DFT results

Within DFT-PBE, silver niobium sulfide (AgNbS3) (R3) (R3 configuration, 75% heteroatomic pairs) is found to have a calculated E_gap of 0.3 eV. Rb4CdAsP (R3m) was studied in DFT (r2SCAN) (remark: without LO-TO splitting), where its highest Γ-point phonon frequency equals 331 cm^-1. Experimentally, unstrained SiC (3C, F-43m) has a smallest direct gap of 6.0 eV (298 K). 4H-SiC (+0.75% biaxial strain parallel to (0001)) was studied in DFT (r2SCAN), where its calculated E_g^dir equals 3.788 eV. Experiment gives unstrained CdGeAs2 (chalcopyrite, I-42d) a band gap of 0.53 eV (298 K). Within r2SCAN+rVV10, CdGeAs2 (Aem2) (+0.8% biaxial strain parallel to (100)) is found to have a calculated E_gap of 0.0 eV. Within DFT-PBEsol, cobalt nickel titanium oxide (CoNiTi2O6) (R3) (uniaxial strain ∥ [0001]: +0.5%) is found to have a unit cell dimension a of 5.004 Å, a length of lattice vector c of 13.71 Å, a crystal density of 5.182 g/cc, an average nearest-neighbor distance ⟨d_NN⟩ of 1.905 Å, a smallest first-neighbour distance of titanium of 1.875 Å and a d_max from Ti to its first coordination shell of 2.095 Å. Within DFT (r2SCAN), Cd2SSe (P4/mmm) (remark: doubtful: so small a gap may close between the k-points) is found to have a calculated E_gap of 0.1 eV. Within DFT-PBEsol, FeGeSi (Cmmm) is found to have an average volume per atom of 13 Å^3/atom. Within DFT-PBEsol, M'-YTaO4 (P2/c) (biaxially strained by +3% in the (100) plane, cell otherwise fixed) is found to have a CBM effective mass of 1.92 m0.